First-principles data

Within ωB97M-V//ωB97X-D3(BJ), the gas-phase dissociative ionization e⁻ + TeH(OtBu) → Te(OtBu) + H⁺ + 2 e⁻ (remark: not checked against measurements) is found to have a 0 K thermochemical threshold energy of 16.03 eV. V_Si with 3 H atoms added, near the interface of HfO2 on Si(001) (3.1 Å into the silicon from its upper (001) interface with HfO2 (interface 1)) was studied in HSE06 hybrid DFT (remark: one site in one model; includes a wider rearrangement of the stack; not checked against measurements), where its total binding energy with respect to 3 isolated H atoms (positive = stable), with the charge state held at 0 equals 8.45 eV. hexafluorobutadiene adsorbed on bare MgO(100) (coverage 0.71 per nm², reacted: split into C4F5 (on Mg and O) and F (on Mg), 1 C-F bond opened) was studied in rev-vdW-DF2//r2SCAN+rVV10 (remark: not checked against measurements; other products may be lower), where its reactive adsorption energy relative to the gas-phase molecule (negative = exothermic) equals -2.64 eV. Within DD-PBE0 on HSE06 geometries, Hg on Ge's site in diamond-cubic Ge (space group Fd-3m) (at the measured lattice, charge -1, spin 1/2, about Cs symmetry, nucleus: Ge with 4 Ge at 2.45 Å, 3.94 Å from the atom with the most spin, mean of 2 alike) (remark: probably depends on the cell's size; sensitive to the k-mesh; the isotropic part lacks core polarization) is found to have an a_iso(⁷³Ge) of -4.59 MHz and a ⁷³Ge anisotropic hf coupling A_aniso (A∥ = A_iso + 2A_aniso) of -1.92 MHz.